DFT results

Compound	Symmetry	System	Theory	Remark	Total magnetic moment per atom [μB/atom]
NpRh$_{3}$	#166	-	LDA	-	0.36
Sc$_{3}$CoZn$_{2}$	#123	(110) slab, slab thickness = 4.5 Å	BEEF-vdW	-	0.01
EuMgAl3	F222	-	optB86b-vdW+U	-	1.41
Ni$_{18}$Al$_{4}$GaSi	#139	-	GGA-PBEsol	-	0.14
Co	-	(0001) film, about 15 Å thick, with Ni for the outermost Co	r²SCAN	-	1.70
VPdAu	#107	(110) slab, slab thickness = 7.8 Å	GGA-PBEsol	-	0.29
FeCo$_{8}$Ni$_{3}$	#162	(10$\bar{1}$0) slab, slab thickness = 11.1 Å	optB88-vdW	-	1.48
MnFeAu$_{4}$Pd$_{3}$	#8	-	TASK	-	0.93
V$_{2}$MnPd$_{8}$	-	(100) film, film thickness ~13 Å, plane indexed on the ordered lattice	r²SCAN	-	0.81
Co$_{4}$Pt$_{4}$Ni	#139	-	PBEsol+SOC	-	0.96
HoH$_{2}$O$_{2}$Cl	#11	-	HISS	-	0.67
infinite-layer CaFeO$_{2}$	#123	-	HSEsol	-	1.00
nickel tungstate	#14	-	HSE	-	0.33
FeNiSe$_{4}$	#14	(001) slab, slab thickness = 11.5 Å	BEEF-vdW	-	0.05
MoCoGa	#107	(100) slab, slab thickness = 11.0 Å	r²SCAN+rVV10	-	0.45
Co3PtPd	R3m	(11-20) surface, 7.9 Å film	r²SCAN	-	1.31
VWMoGe$_{6}$	#42	(100) slab, slab thickness = 7.0 Å	r²SCAN+rVV10	-	0.28
CrNiN$_{2}$	#122	(110) slab, slab thickness = 4.5 Å	LDA	-	0.09
Sb2CrS6	C2/m	-	BEEF-vdW	-	0.26
PtNi$_{2}$	-	(010) film, slab thickness of about 11 Å	HISS	doubtful: the cells may be in different spin or electronic states, so their differences needn't come from the stated change	0.82
Ta$_{4}$Co$_{3}$Ir$_{3}$Al$_{6}$	#42	-	r²SCAN	-	0.31
KNaEuNbO$_{5}$	#129	(100) slab, slab thickness = 5.6 Å	r²SCAN	-	0.67
Fe$_{7}$Si	#139	(100) slab, slab thickness = 3.9 Å	r²SCAN	-	2.30
NaCeSe$_{2}$	#166	(11$\bar{2}$0) slab, slab thickness = 12.7 Å	GGA-PBEsol	-	0.25
calcium ruthenium trioxide	#167	(11$\bar{2}$0) slab, slab thickness = 11.0 Å	GGA-PBEsol	-	0.06
MoWVSe6	Cm	-	vdW-DF2	-	0.08
FePt$_{5}$	#189	(10$\bar{1}$0) slab, slab thickness = 16.5 Å	v2-sregTM	-	0.86
Hf$_{2}$Zr$_{2}$VSe$_{10}$	#12	-	optB88-vdW	-	0.08
PtNi$_{4}$Cu$_{4}$	#139	(100) slab, slab thickness = 3.8 Å	PBEsol+SOC	-	0.36
Sc2VFeO6	P21/c	-	WC	-	0.56
FePd$_{6}$Zn$_{5}$	#12	(100) slab, slab thickness = 6.5 Å	r²SCAN+rVV10	-	0.31
TiTaVNbO8	Pmm2	-	GGA-PBEsol	-	0.21